When the H_{i}-Be_{Ga} complex in beta-Ga2O3 (charge +1, spin 1/2, on the Ga site with 4 O at a mean 1.84 Å, about C1 symmetry, nucleus: H with 1 O at 0.97 Å, part of the defect, 3.14 Å from the atom with the most spin) is calculated with HSE06, the ¹H principal hyperfine coupling constant (smallest in magnitude) is -1.50 MHz, the intermediate-magnitude principal value of the ¹H hyperfine tensor is -3.41 MHz and the largest-magnitude principal value of the ¹H hyperfine tensor is 3.46 MHz.
When the reaction Si-C + CH3OH → Si-OCH3 + H-C of one molecule with one Si-C bond in amorphous SiOCN with 11 at.% H (Si40O40N18C10H14 model) (for one 1.86 Å bond taken as typical, with C (coordinated to 2 H and 2 Si, at 109°, 110° and 112° to the bond) displaced from the attacked Si (coordinated to 2 O, 1 N and 1 C)) is calculated with r2SCAN on r2SCAN+rVV10 geometries (remark: not checked against measurements; the glass is a bond-switching model), the encounter complex energy relative to the infinitely separated molecule and glass is -0.45 eV.
We ran r2SCAN on Ga_Si near the Si3N4/Al0.25Ga0.75N heterointerface on the polar faces (3.7 Å into the amorphous Si3N4 from interface 2, the N face, (000-1), of Al0.25Ga0.75N against Si3N4, at a site bonded to 4 N, Fermi level at the VBM of Al0.25Ga0.75N, against α-Ga and Si) (remark: one site in one model; not checked against measurements) and found that its formation energy, charge state -1 is 2.51 eV.
We ran HISS on a Sb_{Si} center in sinoite (Si2N2O) (overall spin moment 1 μB when the defect charge is 0, 0 μB when it is -1) (remark: this method missed its lab check) and found that its ε(−1/0) − Ev is 3.86 eV and its Ec − ε(−1/0) is 3.57 eV.
When the ligand transfer F* + AlH(CH3)2 → H* + AlF(CH3)2, which hands H to a top Al atom (originally bonded to 2 O and 2 F) on F-terminated α-Al2O3(0001) (10.2 F/nm²) (1.37 nm² slab cell) is calculated with transition-state theory on r2SCAN+rVV10 (remark: this method missed its lab check on barriers; a higher saddle may lie on the way; a lower path may exist; the products lie above the transition state; the saddle may be that of another motion; the starting site has a lower form), the log10 k (k in s⁻¹) at 150 °C, starting from the adsorbed state is 9.5, the log10 k (k in s⁻¹) at 250 °C, starting from the adsorbed state is 10.0 and the log10 k (k in s⁻¹) at 350 °C, starting from the adsorbed state is 10.3.
When an O atom (bonded to 4 In; 3.28 Å from the defect) at an O vacancy (charge +2; the missing O was bonded to 4 In; nearest metals In at 2.1 Å, In at 2.3 Å, In at 2.6 Å, In at 2.7 Å and In at 3.3 Å) in non-crystalline In2O3 is calculated with HSE06 on r2SCAN geometries (remark: such values missed their lab check; a learned potential made the glass), the ¹⁷O quadrupole coupling C_Q (eQV_zz/h) is 1.19 MHz.
When the aqueous SiH2F-GeH3 + F⁻ reaction (Si–Ge cleavage, SiGe cluster model) (associative pathway, 3 additional explicit waters, etchant concentration 1 mol/L) is calculated with ωB97M-V/C-PCM//B3LYP-D4 (remark: this method missed its lab check; ωB97M-V's barriers for Ge and SiGe are far above those from measured etch rates), the Gibbs free energy barrier at 25 °C (largest rise from the reactants or any preceding minimum) is 37.4 kJ/mol and the per-bond log10 TST rate (rate in s⁻¹) for 1 M etchant at T = 25 °C is 6.2.
We ran rev-vdW-DF2 on solid Cd2(C7H14NS2)4 (C7H14NS2 has SMILES CC(C)N(C(=S)[S-])C(C)C) (molecular crystal in the P21/c structure, primitive cell of 2 formula units) (remark: this method missed its lab check on differences between like compounds; melting and decomposition are ignored; this method overstates metal-organics' vapor pressures, on average over tenfold; this functional's sublimation energies depend on the pseudopotentials) and found that its base-10 logarithm of the vapor pressure in Pa at 25 °C is -12.1, its base-10 logarithm of the vapor pressure in Pa at 225 °C is 0.3, its base-10 logarithm of the vapor pressure in Pa at 275 °C is 2.0, its base-10 logarithm of the vapor pressure in Pa at 325 °C is 3.3 and its sublimation point at 1 Torr is 554 K.
When ferroelectric orthorhombic (Pca2_1) Hf0.5Zr0.5O2(111) sandwiched between short-circuited Ir(111) electrodes (6 cation planes thick, ordered alloy, fcc Ir strained to fit the film, abrupt single-domain model, polarization counted from cubic fluorite, with 1/2 O added and 1/2 H added for each outermost cation at its top interface, polarized toward the top interface, at the interface that the polarization points away from) is calculated with r2SCAN+rVV10 (remark: not checked against measurements), the areal density of contacts between zirconium in the film and iridium in the electrode is 13.3 per nm², the shortest contact distance between film Zr and electrode Ir atoms is 3.06 Å and the average Zr(film)–Ir(electrode) contact distance is 3.41 Å.
When a Br_{O} center in hafnon (HfSiO4) is calculated with DD-RSH-CAM (remark: this method missed its lab check), the most positive stable charge state is 1 e and the minimum stable charge q_min is -1 e.
We ran optB88-vdW//rev-vdW-DF2 on the reaction Al(CH3CH(CH2)CH3)3Cl* + Ni(tmeda)Cl* → Ni(CH3CH(CH2)CH3)(tmeda)Cl* + Al(CH3CH(CH2)CH3)2Cl* on Al-terminated NiAl(100) (tmeda: tetramethylethylenediamine) (remark: this method puts whole depositions too far uphill) and found that its reaction energy with each species adsorbed separately is 2.15 eV.
When an O atom (bonded to 2 In and 1 Ga; 1.50 Å from the defect) at interstitial H (charge -1; as a hydroxyl; nearest metals Ga at 2.4 Å, In at 2.5 Å, In at 2.7 Å, In at 2.7 Å and In at 2.8 Å) in a-In-Ga-O (cation ratio In:Ga = 2:1) is calculated with LAK on r2SCAN geometries (remark: such values missed their lab check; a learned potential made the glass; metals trap two of the electrons, and in HSE06 such forms are almost never as stable as charge +1), the ¹⁷O quadrupole coupling C_Q (eQV_zz/h) is 3.23 MHz.
We ran r2SCAN on r2SCAN+rVV10 geometries on an F atom (in F5Mo; bonded to Mo; F-Mo 1.83 Å) of reacted MoF6 (split into F5MoO (with O from the slab, on Zn) and F (on Zn)) on wurtzite (B4) ZnO with a bare (10-10) surface (surface coverage 0.75 nm⁻²) (remark: other products may be lower; less sure, as electrons probably drifted into a level that the hole pulls down) and found that its net Bader charge of the core-ionized fluorine atom, core-hole charge included is 0.07 e and its Bader electrons gained by the adsorbate upon core-hole creation (overestimates the charge transfer) is 0.28.
When Cu(cyclo[CH2CH2CHCHCH2CHCHCH]) adsorbed on Al/Cu-terminated η2-CuAl(001) (axes b < c < a) is calculated with rev-vdW-DF2 (remark: this method missed its lab check), the formation energy w.r.t. Cu(s) + CH4(g) + H2(g) is 7.89 eV.
When the gas-phase insertion SiH2I2 + SiHCl → SiH2ClSiHI2 is calculated with ωB97X-D3(BJ), the interatomic distance of the former Si–H bond in the product is 3.12 Å, the Mayer bond index for the cleaved Si-H bond in the product is 0.00, the Si-Si distance (new bond in the product) is 2.31 Å, the Si-Si Mayer bond order (new bond in the product) is 0.92, the newly formed Si–H bond distance in the product is 1.48 Å and the Si-H Mayer BO (bond formed, product) is 0.95.
We ran r2SCAN on a complex of one oxygen vacancy and 2 hydrogen atoms near the interface of orthorhombic-phase Hf0.5Zr0.5O2(100) on amorphous SiO2 (orthorhombic Hf0.5Zr0.5O2 side, distance to interface 1 = 1.8 Å) (remark: one site in one model; a metastable level in HSE06; the same calculation in HSE06 missed its lab check) and found that its Fermi energy, from the orthorhombic Hf0.5Zr0.5O2 VBM, at which charge states +1 and 0 are equally stable is 1.00 eV.
We ran r2SCAN with a full core hole on an O atom (neighbours Ga at 1.83 Å (which has 4 O), Ga at 1.88 Å (4 O), Ga at 2.14 Å (5 O)) in a-In-Ga-O (cation ratio In:Ga = 1:5) (quenched structure 2, no defects, broadening of 1 eV, energy axis shifted so the ZnO peak matches experiment) (remark: such values missed their lab check; a learned potential made the glass) and found that its O K-edge absorption onset at a cross section of 0.25 Mb is 532.42 eV, its normalized first moment of the O K-edge XAS spectrum over 528–548 eV is 538.55 eV, its O K-edge XAS peak position (1st of 2 peaks) is 534.8 eV and its O K-edge absorption peak energy (2nd of 2 peaks) is 538.9 eV.
When the gas-phase dissociative ionization e⁻ + NbF5(NMe3) → NbF5 + NMe3⁺ + 2 e⁻ is calculated with PBE0-D3(BJ)//ωB97X-D3(BJ) (remark: not checked against measurements), the thermochemical threshold at 0 K is 8.76 eV.
When GaN, layered hexagonal, buckling suppressed by constraint, cation-site dopants Li (8.33%) and Zr (16.7%) (fully relaxed Ga36Zr8Li4N48 supercell, one special quasi-random structure) is calculated with r2SCAN+rVV10, the ECN(N) is 3.9 and the average length of bonds to N is 2.000 Å.
When a Si-site vacancy close to the interface of a Hf0.5Zr0.5O2/SiO2 bilayer on Si(001) (site coordinated to 4 Si in the Si layer, 7.2 Å below its upper (001) interface with SiO2 (interface 1)) is calculated with HSE06 (remark: one site in one model), the net spin polarization N↑ − N↓ in charge state +2 is 0.00 Bohr magnetons and the shortest Si–Si internuclear distance across the vacancy with defect charge q = +2 is 3.71 Å.
We ran r2SCAN+rVV10//rev-vdW-DF2 on the reaction CH3OH* + F* → CH3O* + HF* on Rh(111) precovered with 9.9 F per nm² (1.01 nm² cell) (remark: the same calculation in rev-vdW-DF2 missed its lab check on clean surfaces' barriers; the slab's lower magnetic state isn't used) and found that its ΔE‡ from the separately adsorbed reactants is 0.87 eV.
We ran PBEsol on the band of the O-H stretch of hydrogen-bonded OH bonded to two Hf (the higher in wavenumber of 2 such; one mode per cell) at the reacting site after the step O-H* + O-Hf(OH)3* → (O)2Hf(OH)2* + H2O (earlier: HfCl4 binds at O-H and loses Cl as HCl, then H2O replaces the grafted group's Cl with OH, releasing HCl (three times)) on hydroxylated (-111) face of monoclinic-phase HfO2 with singly coordinated OH at 2.3 nm⁻² and bridging OH at 2.3 nm⁻² (1.3 nm² per periodic cell) (remark: not checked against measurements; the product may have lower forms) and found that its integrated IR absorption intensity per cell, polarised along the surface normal is 53 km/mol.
We ran r2SCAN on vacancy-assisted diffusion of substitutional sulfur on oxygen sites in anatase TiO2 (path: the lowest for long-range travel, charge +2) (remark: a rival form or path lies close; not checked against measurements) and found that its migration volume (positive if pressure raises the barrier) is 3.9 Å3, its dE_m/dε for in-plane biaxial strain, (001) plane (ε > 0 in tension) is 48 meV/%, its (∂Em/∂ε)_min over orientations, uniaxial stress along [100], tension positive is -38 meV/% and its maximum strain derivative of the migration barrier over orientations, uniaxial stress along [100] (tensile strain positive) is 77 meV/%.
When C on Si's site next to interstitial K in α-quartz SiO2 [P3221] (charge 0, spin 1/2, about C1 symmetry, nucleus: Si with 4 O at 1.59 to 1.64 Å, 2.74 Å from the atom with the most spin) is calculated with HSE06, the N↑ − N↓ in the atom's Voronoi cell is 0.004 electrons, the site-projected net spin of s character (PAW sphere) is 0.001 electrons, the Np↑ − Np↓ in the atom's PAW sphere is 0.002 electrons and the d-projected spin magnetization within the atom's PAW sphere is 0.001 electrons.
When perovskite-type LaLuO3 (epitaxial (110) film, in-plane biaxial strain of -2%, orthorhombic Pnma, pseudocubic cell with a ≤ b) is calculated with r2SCAN+rVV10 (remark: this method missed its lab check; r2SCAN+rVV10 missed a lab check of how strain shifts anatase's soft mode), the frequency of the a-polarised soft phonon is 137 1/cm, the soft-mode frequency (E ∥ b) is 137 1/cm, the soft-mode frequency ωs in the c direction is 94 1/cm, the soft-mode dielectric strength normalised to the sum over all polar phonons (E ∥ a) is 0.16, the Δε_soft/ε_ion along b is 0.16 and the c-axis soft-mode contribution normalized to the c-axis ionic dielectric constant is 0.21.
When a Rh_{i} center in GaAs (overall spin moment 1 μB when the defect charge is 0, 0 μB when it is -1) is calculated with DD-r2SCAN (remark: one vibration describes it poorly; such values missed their lab check), the S (q = 0, from the q = -1 geometry) is 37, the effective phonon frequency ħΩ for charge state 0 in the 0/-1 configuration coordinate diagram is 8 meV, the S (q = -1, from the q = 0 geometry) is 51 and the effective phonon frequency ħΩ for charge state -1 in the 0/-1 configuration coordinate diagram is 9 meV.
When an ordered monolayer of the phosphonic acid C2H7O3P (R-PO(OH)2 → RPO3H* + ½ H2, R = ethyl) on adsorbate-free Pt(111) surface (packing density 4.28 molecules/nm², 2 per supercell) is calculated with rev-vdW-DF2 (remark: this kind of calculation missed its lab check), the monolayer thickness d between the uppermost atoms of the uncoated substrate and of the molecules, neglecting H is 4.9 Å.
When ReF6 + H2O2 → Re(OOH)F5 + HF (gas-phase protonolysis) is calculated with PBE0-D3(BJ)//ωB97X-D3(BJ) (remark: the same calculation in ωB97M-V missed its lab check on transition metals' reaction enthalpies; strong spin-orbit coupling is left out), the ΔHr(T = 298 K) is -29.2 kJ/mol.
When an O atom (bonded to 1 In and 2 Ga; 3.96 Å from the defect) at an O vacancy holding one H (charge -1; as H on metal; the missing O was bonded to 1 In, 1 Ga and 2 Zn; nearest metals Zn at 1.8 Å, Zn at 1.9 Å, Ga at 2.1 Å, In at 2.4 Å and In at 3.4 Å) in amorphous In-Ga-Zn-O (In:Ga:Zn = 2:3:1) is calculated with r2SCAN (remark: not checked against measurements; a learned potential made the glass; metals trap two of the electrons, and in HSE06 such forms are almost never as stable as charge +1; without the cell's charged background, about 0.2 eV higher per unit of positive charge; with the core hole its sign may differ), the initial-state ΔBE(O 1s) vs. the O mean in the defect-free film is -0.21 eV and the initial-state oxygen 1s core-electron binding energy minus that of the same atom without the defect is -0.27 eV.
When the reaction In* + THF(g) → In(THF)* at a top In atom (originally bonded to 6 F) on InF3(01-12) slab (1.17 nm² slab cell) is calculated with rev-vdW-DF2//r2SCAN+rVV10 (remark: not checked against measurements), the energy of reaction for ligand uptake is -0.95 eV.
When the reaction Ni(CO)4* → Ni(CO)3* + CO* on Si-terminated NiSi2(111) precovered with 2.6 N(CH3)2 per nm² (slab cell with a surface area of 1.15 nm²) is calculated with harmonic transition-state theory on optB88-vdW//rev-vdW-DF2 (remark: the same calculation in rev-vdW-DF2 missed its lab check on clean surfaces' barriers; an adsorbed state may be short-lived; may be too fast, as any rise to the separated fragments isn't counted), the log10(k1/s⁻¹), forward step, T = 200 °C is 0.1, the log10(k1/s⁻¹), forward step, T = 300 °C is 2.0 and the log10(k1/s⁻¹), forward step, T = 400 °C is 3.3.
When the CCO/Ir(100) adsorption system is calculated with r2SCAN+rVV10//rev-vdW-DF2 (remark: the same calculation in rev-vdW-DF2 missed its lab check), the ΔE_form with CH4, H2O and H2 gases as the energy reference is 2.64 eV.